Relaxed structures from a DFT study of these cases, among others:
- the reaction 1/2 H2(g) → H(surface) on initially bare NiAl(110), after adsorbing 1.1 H per nm²
- the reaction H(g) → H(surface) on initially bare NiAl(110), after adsorbing 1.1 H per nm²
- the removal of one surface atom as Ni(g) on initially bare NiAl(110), after adsorbing 1.1 H per nm²
- the removal of one surface atom as Ni(g) on bare NiAl(110)
- the reaction 1/2 H2(g) → H(surface) on initially bare NiAl(110), after adsorbing 4.3 H per nm²
- the reaction H(g) → H(surface) on initially bare NiAl(110), after adsorbing 4.3 H per nm²
- the removal of one surface atom as Ni(g) on initially bare NiAl(110), after adsorbing 4.3 H per nm²
- the removal of one surface atom as AlH3(g) on initially bare NiAl(110), after adsorbing 4.3 H per nm²

They can include metastable forms and reference structures, such as a clean host or a free molecule. Learned potentials proposed many of the starting structures, and made any amorphous part.

The surface at one coverage (Al32HNi32), relaxed in r2SCAN+rVV10 with the first 32 atoms held:
65
Lattice="11.4299 0 0 -5.7149 8.0822 0 0 0 26" pbc="T T F"
Al 1.429 0 2
Al 4.286 0 2
Al 7.144 0 2
Al 10.001 0 2
Ni 0 2.021 2
Ni 2.857 2.021 2
Ni 5.715 2.021 2
Ni 8.572 2.021 2
Al -1.429 4.041 2
Al 1.429 4.041 2
Al 4.286 4.041 2
Al 7.144 4.041 2
Ni -2.857 6.062 2
Ni 0 6.062 2
Ni 2.857 6.062 2
Ni 5.715 6.062 2
Ni 0 0 4.021
Ni 2.857 0 4.021
Ni 5.715 0 4.021
Ni 8.572 0 4.021
Al -1.429 2.021 4.021
Al 1.429 2.021 4.021
Al 4.286 2.021 4.021
Al 7.144 2.021 4.021
Ni -2.857 4.041 4.021
Ni 0 4.041 4.021
Ni 2.858 4.041 4.021
Ni 5.715 4.041 4.021
Al -4.286 6.062 4.021
Al -1.429 6.062 4.021
Al 1.429 6.062 4.021
Al 4.286 6.062 4.021
Al 10.001 0.009 6.034
Ni 0.004 2.023 6.013
Ni 2.867 2.024 6.021
Ni 5.705 2.025 6.02
Ni 8.568 2.023 6.013
Al -1.429 4.041 6.048
Al 4.286 4.04 6.002
Ni -2.863 6.059 6.015
Ni 0.005 6.059 6.015
Ni 2.864 6.052 6.021
Ni 5.708 6.052 6.021
Al -4.287 8.081 6.034
Al -1.429 8.069 6.033
Al 1.43 8.081 6.034
Al 1.437 4.04 6.051
Al 7.135 4.04 6.051
Ni 0.007 0.014 7.941
Ni 8.565 0.015 7.941
Ni 8.558 4.04 7.95
Ni -2.864 8.069 7.941
Ni 0.006 8.069 7.941
Ni 0.015 4.04 7.95
Ni 2.928 4.045 7.977
Ni 5.644 4.045 7.977
Al -1.429 2.029 8.133
Al 1.433 2.022 8.129
Al 4.286 1.952 8.109
Al 7.139 2.022 8.129
Al -1.429 6.051 8.134
Al 1.436 6.058 8.134
Al 4.286 6.128 8.108
Al 7.136 6.058 8.134
H 4.286 3.818 8.927

The surface at one coverage (Al32H4Ni32), relaxed in r2SCAN+rVV10 with the first 32 atoms held:
68
Lattice="11.4299 0 0 -5.7149 8.0822 0 0 0 26" pbc="T T F"
Al 1.429 0 2
Al 4.286 0 2
Al 7.144 0 2
Al 10.001 0 2
Ni 0 2.021 2
Ni 2.857 2.021 2
Ni 5.715 2.021 2
Ni 8.572 2.021 2
Al -1.429 4.041 2
Al 1.429 4.041 2
Al 4.286 4.041 2
Al 7.144 4.041 2
Ni -2.857 6.062 2
Ni 0 6.062 2
Ni 2.857 6.062 2
Ni 5.715 6.062 2
Ni 0 0 4.021
Ni 2.857 0 4.021
Ni 5.715 0 4.021
Ni 8.572 0 4.021
Al -1.429 2.021 4.021
Al 1.429 2.021 4.021
Al 4.286 2.021 4.021
Al 7.144 2.021 4.021
Ni -2.857 4.041 4.021
Ni 0 4.041 4.021
Ni 2.858 4.041 4.021
Ni 5.715 4.041 4.021
Al -4.286 6.062 4.021
Al -1.429 6.062 4.021
Al 1.429 6.062 4.021
Al 4.286 6.062 4.021
Al 1.428 0.002 5.998
Al 7.144 0.002 5.998
Ni -0.001 2.021 6.049
Ni 2.858 2.02 6.048
Ni 5.715 2.019 6.048
Ni 8.573 2.02 6.049
Al -1.429 4.039 5.998
Al 4.287 4.038 5.999
Ni -2.858 6.062 6.037
Ni 0 6.061 6.037
Ni 2.858 6.06 6.037
Ni 5.715 6.061 6.037
Al 4.286 0.002 6.059
Al 10.001 0.002 6.059
Al 1.429 4.038 6.058
Al 7.144 4.038 6.058
Ni 0.09 0 7.985
Ni 8.482 -0.001 7.985
Ni -2.767 4.04 7.984
Ni -0.091 4.04 7.984
Ni 2.949 4.04 7.984
Ni 5.624 4.039 7.985
Ni -2.949 8.081 7.984
Ni 0.092 8.081 7.984
Al 4.286 1.94 8.113
Al 10.001 1.941 8.114
Al 1.429 2.099 8.113
Al 7.144 2.099 8.113
Al 1.429 5.983 8.096
Al 7.143 5.983 8.097
Al -1.429 6.139 8.097
Al 4.286 6.138 8.098
H -1.429 4.337 8.957
H 4.286 4.331 8.955
H -4.286 7.786 8.956
H 1.429 7.784 8.957

The surface at one coverage (Al32H8Ni32), relaxed in r2SCAN+rVV10 with the first 32 atoms held:
72
Lattice="11.4299 0 0 -5.7149 8.0822 0 0 0 26" pbc="T T F"
Al 1.429 0 2
Al 4.286 0 2
Al 7.144 0 2
Al 10.001 0 2
Ni 0 2.021 2
Ni 2.857 2.021 2
Ni 5.715 2.021 2
Ni 8.572 2.021 2
Al -1.429 4.041 2
Al 1.429 4.041 2
Al 4.286 4.041 2
Al 7.144 4.041 2
Ni -2.857 6.062 2
Ni 0 6.062 2
Ni 2.857 6.062 2
Ni 5.715 6.062 2
Ni 0 0 4.021
Ni 2.857 0 4.021
Ni 5.715 0 4.021
Ni 8.572 0 4.021
Al -1.429 2.021 4.021
Al 1.429 2.021 4.021
Al 4.286 2.021 4.021
Al 7.144 2.021 4.021
Ni -2.857 4.041 4.021
Ni 0 4.041 4.021
Ni 2.858 4.041 4.021
Ni 5.715 4.041 4.021
Al -4.286 6.062 4.021
Al -1.429 6.062 4.021
Al 1.429 6.062 4.021
Al 4.286 6.062 4.021
Al 1.428 0 6.02
Al 4.286 0.001 6.02
Al 7.144 0 6.02
Al 10.001 0.001 6.02
Al -1.429 4.042 6.02
Al 1.428 4.041 6.02
Al 4.286 4.041 6.02
Al 7.144 4.041 6.02
Ni 0 2.021 6.072
Ni 2.857 2.021 6.074
Ni 5.715 2.021 6.073
Ni 8.572 2.021 6.072
Ni -2.857 6.063 6.072
Ni 0 6.062 6.072
Ni 2.857 6.062 6.072
Ni 5.715 6.061 6.073
Ni 0 0 8.056
Ni 2.856 0.001 8.056
Ni 5.717 0.001 8.056
Ni 8.572 0 8.056
Al 1.428 2.023 8.067
Al 4.286 2.019 8.066
Al 7.144 2.023 8.067
Al 10.001 2.018 8.066
Ni -2.855 4.042 8.057
Ni -0.001 4.041 8.057
Ni 2.859 4.042 8.056
Ni 5.715 4.042 8.056
Al -4.286 6.063 8.065
Al -1.429 6.062 8.066
Al 1.429 6.063 8.065
Al 4.286 6.06 8.066
H 4.286 0.237 8.968
H 10.001 0.235 8.969
H 1.427 3.8 8.969
H 7.144 3.8 8.969
H -1.429 4.298 8.971
H 4.286 4.284 8.97
H -4.286 7.84 8.969
H 1.428 7.839 8.97

The surface at one coverage (Al32H12Ni32), relaxed in r2SCAN+rVV10 with the first 32 atoms held:
76
Lattice="11.4299 0 0 -5.7149 8.0822 0 0 0 26" pbc="T T F"
Al 1.429 0 2
Al 4.286 0 2
Al 7.144 0 2
Al 10.001 0 2
Ni 0 2.021 2
Ni 2.857 2.021 2
Ni 5.715 2.021 2
Ni 8.572 2.021 2
Al -1.429 4.041 2
Al 1.429 4.041 2
Al 4.286 4.041 2
Al 7.144 4.041 2
Ni -2.857 6.062 2
Ni 0 6.062 2
Ni 2.857 6.062 2
Ni 5.715 6.062 2
Ni 0 0 4.021
Ni 2.857 0 4.021
Ni 5.715 0 4.021
Ni 8.572 0 4.021
Al -1.429 2.021 4.021
Al 1.429 2.021 4.021
Al 4.286 2.021 4.021
Al 7.144 2.021 4.021
Ni -2.857 4.041 4.021
Ni 0 4.041 4.021
Ni 2.858 4.041 4.021
Ni 5.715 4.041 4.021
Al -4.286 6.062 4.021
Al -1.429 6.062 4.021
Al 1.429 6.062 4.021
Al 4.286 6.062 4.021
Al 1.419 0.012 5.985
Al 4.286 0.033 6.047
Ni 2.859 2.032 6.041
Ni 0.006 2.052 6.027
Al 7.179 4.025 5.987
Al -1.439 4.053 5.985
Al 1.428 4.074 6.047
Ni -2.852 6.093 6.027
Ni 0.002 6.073 6.041
Al 4.322 8.066 5.987
Al 7.13 0.008 6.077
Ni 5.701 2.029 6.101
Ni 8.568 1.984 6.099
Al 4.273 4.049 6.076
Ni 5.71 6.025 6.099
Ni 2.844 6.07 6.101
Ni 2.746 0.034 7.993
Al 1.38 2.079 8.037
Ni -2.795 4.013 8.04
Ni 5.979 3.984 8.016
Ni -0.111 4.075 7.993
Al -1.477 6.121 8.037
Ni 3.122 8.025 8.016
Ni -5.652 8.055 8.04
Al 7.184 1.862 8.132
Al -1.396 2.015 8.063
Al 4.212 2.281 8.135
Al 4.327 5.903 8.132
Al -4.254 6.056 8.063
Al 1.354 6.322 8.135
Ni 5.364 0.137 8.3
Ni 2.506 4.178 8.3
H 1.416 0.321 8.979
H 10.146 0.283 8.982
H 3.938 0.61 9.025
H 7.288 4.323 8.982
H -1.442 4.362 8.979
H 1.08 4.651 9.025
H 2.704 2.912 9.219
H 5.245 3.3 9.212
H -0.153 6.954 9.219
H 2.388 7.341 9.212
H 6.227 0.988 9.321
H 3.369 5.029 9.322

The surface at one coverage (Al32H16Ni32), relaxed in r2SCAN+rVV10 with the first 32 atoms held:
80
Lattice="11.4299 0 0 -5.7149 8.0822 0 0 0 26" pbc="T T F"
Al 1.429 0 2
Al 4.286 0 2
Al 7.144 0 2
Al 10.001 0 2
Ni 0 2.021 2
Ni 2.857 2.021 2
Ni 5.715 2.021 2
Ni 8.572 2.021 2
Al -1.429 4.041 2
Al 1.429 4.041 2
Al 4.286 4.041 2
Al 7.144 4.041 2
Ni -2.857 6.062 2
Ni 0 6.062 2
Ni 2.857 6.062 2
Ni 5.715 6.062 2
Ni 0 0 4.021
Ni 2.857 0 4.021
Ni 5.715 0 4.021
Ni 8.572 0 4.021
Al -1.429 2.021 4.021
Al 1.429 2.021 4.021
Al 4.286 2.021 4.021
Al 7.144 2.021 4.021
Ni -2.857 4.041 4.021
Ni 0 4.041 4.021
Ni 2.858 4.041 4.021
Ni 5.715 4.041 4.021
Al -4.286 6.062 4.021
Al -1.429 6.062 4.021
Al 1.429 6.062 4.021
Al 4.286 6.062 4.021
Ni -0.016 2.01 6.034
Ni 2.881 1.979 5.988
Ni 5.721 2.079 6.036
Al -1.433 4.018 6.022
Al 1.469 4.027 6.003
Ni 0.023 6.02 5.988
Ni -2.874 6.051 6.034
Ni 2.863 6.12 6.036
Al -4.291 8.059 6.022
Al -1.388 8.068 6.003
Al 7.1 0.032 6.054
Al 9.999 0.013 6.081
Ni 8.551 2.015 6.137
Al 4.242 4.073 6.054
Al 7.142 4.054 6.081
Ni 5.693 6.056 6.137
Ni 0.071 3.995 7.922
Ni -2.786 8.036 7.922
Al 1.473 1.981 8.001
Al 4.224 2.061 8.015
Al -1.385 6.023 8.001
Al 1.367 6.102 8.015
Al 10.093 1.827 8.13
Al 7.075 2.259 8.136
Al 7.236 5.868 8.13
Al 4.218 6.3 8.136
Ni 8.277 0.101 8.203
Ni 2.727 4.032 8.239
Ni 5.419 4.142 8.203
Ni -0.131 8.073 8.239
Ni -2.528 3.961 8.256
Ni -5.385 8.002 8.256
H 4.155 0.482 8.994
H 6.872 0.67 9.038
H -1.081 3.488 9.009
H 1.298 4.523 8.994
H 4.014 4.711 9.038
H -3.938 7.529 9.009
H 0.179 1.159 9.21
H 2.761 2.75 9.186
H 5.567 2.934 9.178
H -2.678 5.199 9.21
H -0.096 6.792 9.186
H 2.71 6.976 9.178
H 9.095 0.911 9.262
H 8.075 3.132 9.298
H 6.237 4.952 9.262
H 5.218 7.173 9.298

The surface at one coverage (Al32H24Ni32), relaxed in r2SCAN+rVV10 with the first 32 atoms held:
88
Lattice="11.4299 0 0 -5.7149 8.0822 0 0 0 26" pbc="T T F"
Al 1.429 0 2
Al 4.286 0 2
Al 7.144 0 2
Al 10.001 0 2
Ni 0 2.021 2
Ni 2.857 2.021 2
Ni 5.715 2.021 2
Ni 8.572 2.021 2
Al -1.429 4.041 2
Al 1.429 4.041 2
Al 4.286 4.041 2
Al 7.144 4.041 2
Ni -2.857 6.062 2
Ni 0 6.062 2
Ni 2.857 6.062 2
Ni 5.715 6.062 2
Ni 0 0 4.021
Ni 2.857 0 4.021
Ni 5.715 0 4.021
Ni 8.572 0 4.021
Al -1.429 2.021 4.021
Al 1.429 2.021 4.021
Al 4.286 2.021 4.021
Al 7.144 2.021 4.021
Ni -2.857 4.041 4.021
Ni 0 4.041 4.021
Ni 2.858 4.041 4.021
Ni 5.715 4.041 4.021
Al -4.286 6.062 4.021
Al -1.429 6.062 4.021
Al 1.429 6.062 4.021
Al 4.286 6.062 4.021
Ni 8.633 2.045 5.938
Ni 0.063 6.085 5.935
Ni -0.026 2.007 6.017
Al 1.439 3.98 6.028
Al 4.233 3.983 6.047
Al 7.13 3.987 6.002
Ni 2.829 6.051 6.014
Al -4.339 8.025 6.048
Al -1.441 8.027 6
Al 4.294 8.024 6.026
Al 7.188 0.044 6.052
Ni 2.851 1.926 6.127
Ni 5.66 1.976 6.143
Al -1.382 4.085 6.055
Ni -2.917 6.019 6.138
Ni 5.706 5.97 6.124
H 8.482 2.874 7.267
H -0.102 6.906 7.264
H 6.119 1.126 7.421
H -2.456 5.157 7.404
Al 9.975 1.877 8.021
Ni 0.036 3.804 8.047
Ni 5.814 4.041 7.97
Al 1.404 5.914 8.019
Ni 2.883 7.848 8.039
Ni -2.749 8.075 7.971
Al 1.344 1.741 8.082
Al 4.198 5.79 8.078
Al 4.241 2.048 8.174
Ni 7.383 2.035 8.158
Ni 2.616 3.848 8.218
Ni -1.194 6.053 8.151
Al 7.09 6.099 8.171
Ni 5.462 7.895 8.216
H 7.275 3.645 8.517
H -1.297 7.653 8.546
H 8.481 1.095 8.901
H -0.074 5.146 8.905
H 1.209 3.376 9.04
H 1.778 7.236 9.043
H 4.055 7.429 9.039
H -1.066 3.185 9.054
H 0.046 0.982 9.197
H 2.901 5.027 9.195
H 3.134 2.935 9.318
H 5.975 6.977 9.313
H 2.478 0.437 9.368
H 5.339 4.495 9.368
H 7.119 1.612 9.622
H -1.533 5.565 9.574
H 4.767 1.729 9.807
H -3.828 5.79 9.811
Al 6.02 2.874 10.027
Al -2.54 6.897 10.02
H 6.223 3.26 11.539
H -2.299 7.269 11.529
